DFT results

crystal & case & method & remark & result \\
\hline
chlorine-terminated Si(111) surface & reaction GeH4(g) + Cl* → GeH3* + HCl(g) (exchange with a surface group; the two bonds swap partners) at a surface Si atom, periodic cell with a 1.15 nm² cross section & HSE06-D3(BJ)//r²SCAN+rVV10 with a ωB97M-V cluster correction & not checked against measurements & reactant adsorption energy (negative if bound) -0.17 eV; ΔE$_{rxn}$ (separated reactants → separated products) 0.50 eV; relative energy of the adsorbed product state before desorption (separated reactants = 0) 0.32 eV; desorption energy E$_{des}$ of the gaseous product 0.17 eV \\
OH-terminated α-cristobalite SiO$_2$(101), 4.9 single SiOH/nm² & reaction O-Zr(C5H5)(NMe2)2* + H2O → O-Zr(C5H5)(NMe2)(OH)* + HNMe2 (co-reactant's ligand exchange; following O-H* + ZrCp(NMe2)3 → O-Zr(C5H5)(NMe2)2* + HNMe2; the grafted Zr is bonded to one O of the surface), 1.63 nm² slab cell & ωB97M-V//r²SCAN+rVV10 & not checked against measurements & adsorption energy before reaction (negative if bound) -0.65 eV; ΔE$_{rxn}$ from the separated reactants to the separated products -0.65 eV; energy change from separated reactants to products still adsorbed on the surface -1.04 eV; E$_{des}$ of the gaseous product 0.40 eV \\